compound & space group & system & functional & remark & result \\
\hline
ZrRuP & P31m & neutral Zr vacancy, 27-atom cell & SCAN & - & density of states within about 0.4 eV of the Fermi energy 0.429 states/eV per atom \\
CoSi$_3$Zr & Cmmm, #65 & V$_{Co}$ (q = 0), 50-atom cell & SG4 & - & density of states within about 0.4 eV of the Fermi energy 0.313 states/eV per atom \\
C$_3$Hf$_2$Zr & C2/m, #12 & V$_{C}$ (q = 0) (next to 3 Hf and 3 Zr), 24-atom cell & DFT (r2SCAN) & - & density of states within about 0.4 eV of the Fermi energy 0.193 states/eV per atom \\
Ca$_6$FeN$_5$ & P6$_3$/mcm, #193 & N$_{i}$ (q = 0), 24-atom cell & DFT (r2SCAN) & - & density of states within about 0.4 eV of the Fermi energy 0.188 states/eV per atom; spin polarisation near the Fermi level 82.76 %; net spin magnetic moment per cell 5 μ_B; max. atomic spin moment m$_s$ 1.971 μ_B \\
AgGa$_2$Nb & P4/mmm, #123 & - & DFT-PBEsol & - & density of states within about 0.4 eV of the Fermi energy 0.328 states/eV per atom \\
Al$_8$FeOs$_2$Ru & Pm, #6 & - & PBEsol+SOC & - & density of states within about 0.4 eV of the Fermi energy 0.356 states/eV per atom; max. atomic spin moment m$_s$ 0.821 μ_B; largest absolute orbital contribution to an atom's magnetic moment 0.022 μ_B \\
LuTi7Co8 & Cmmm & middle pair & DFT-PBEsol & - & density of states within about 0.4 eV of the Fermi energy 1.079 states/eV per atom; spin polarisation near the Fermi level 4.55 %; net spin magnetic moment per cell 7.93 μ_B; max. atomic spin moment m$_s$ 0.683 μ_B; E$_{int}$ of the pair (< 0 for attraction) -0.088 eV \\
Cu$_2$MgSnTe$_4$ & P$\bar{4}$2m, #111 & - & v2-sregTM & doubtful: the average over energy may be far from the value at the Fermi level itself, and can even change the other way & density of states within about 0.4 eV of the Fermi energy 0.201 states/eV per atom \\
Cr$_2$Ti & Fd$\bar{3}$m, #227 & Si$_{Cr}$, 1 in 16 & r2SCAN+rVV10 & - & density of states within about 0.4 eV of the Fermi energy 0.760 states/eV per atom \\
NbNiSi & P4/nmm, #129 & - & DFT (r2SCAN) & - & density of states within about 0.4 eV of the Fermi energy 0.662 states/eV per atom \\
Al$_2$Fe$_3$Ti & P4/mmm, #123 & Al$_{Ti}$ (q = 0), 24-atom cell & hybrid DFT (HSE06) & - & density of states within about 0.4 eV of the Fermi energy 0.225 states/eV per atom; spin polarisation near the Fermi level -23.85 %; net spin magnetic moment per cell 9.954 μ_B; max. atomic spin moment m$_s$ 2.395 μ_B \\
hexagonal gallium(II) telluride & P6$_3$/mmc, #194 & Be$_{Te}$, 25% Be & rVV10 & - & density of states within about 0.4 eV of the Fermi energy 0.144 states/eV per atom \\
B8 aluminium phosphide & - & Ge$_{Al}$, 1 in 36 & DFT (LDA) & doubtful & density of states within about 0.4 eV of the Fermi energy 0.202 states/eV per atom \\
BiTi$_6$Zn & Pm$\bar{3}$, #200 & Pb$_{Bi}$, 1 in 4 & DFT (r2SCAN) & - & density of states within about 0.4 eV of the Fermi energy 1.306 states/eV per atom \\
L12 CrPt$_3$ & - & Ag$_{Pt}$, 1 in 24 & hybrid DFT (HSE06) & - & density of states within about 0.4 eV of the Fermi energy 0.679 states/eV per atom; spin polarisation near the Fermi level 23.91 %; net spin magnetic moment per cell 26.76 μ_B; max. atomic spin moment m$_s$ 3.494 μ_B \\
C$_2$CoLa & Amm2, #38 & Ru$_{Co}$, 1 in 8 & DFT-PBEsol & - & density of states within about 0.4 eV of the Fermi energy 0.475 states/eV per atom \\
BaGe$_2$Sr & Pmc2$_1$, #26 & V$_{Ba}$ (q = 0), 32-atom cell & rev-vdW-DF2 & - & density of states within about 0.4 eV of the Fermi energy 0.428 states/eV per atom \\
Ni$_7$P$_4$Sc$_3$ & C2/m, #12 & V$_{Ni}$ (q = 0) (site 4 of 4), 28-atom cell & hybrid DFT (HSE06) & - & density of states within about 0.4 eV of the Fermi energy 0.397 states/eV per atom \\
tau-MnAl & P4/mmm & Zr substituting for Al, 1 in 16 & DFT-PBEsol & - & density of states within about 0.4 eV of the Fermi energy 0.626 states/eV per atom; spin polarisation near the Fermi level -44.16 %; net spin magnetic moment per cell 35.02 μ_B; max. atomic spin moment m$_s$ 2.313 μ_B \\
Au$_2$PtZn & P4mm, #99 & Hg$_{Zn}$, 1 in 8 & r2SCAN+SOC & - & density of states within about 0.4 eV of the Fermi energy 0.304 states/eV per atom \\
Co$_5$NiSe$_8$ & I$\bar{4}$m2, #119 & - & DFT (LDA) & - & density of states within about 0.4 eV of the Fermi energy 0.665 states/eV per atom \\
C$_2$Hf$_7$N$_5$ & I4/mmm, #139 & Ti$_{Hf}$ (site 3 of 4), 7.14% Ti & rMS-RPBEl & doubtful & density of states within about 0.4 eV of the Fermi energy 0.246 states/eV per atom \\
Al$_4$Ga$_3$Sr$_2$Zn & P$\bar{4}$m2, #115 & Cd$_{Ga}$ (4-fold site), 1 in 12 & DFT-PBEsol & - & density of states within about 0.4 eV of the Fermi energy 0.261 states/eV per atom \\
CaCu$_6$Sb$_4$ & P3, #143 & V$_{Sb}$ (q = 0) (7-fold site), 33-atom cell & hybrid DFT (HSE06) & - & density of states within about 0.4 eV of the Fermi energy 0.258 states/eV per atom \\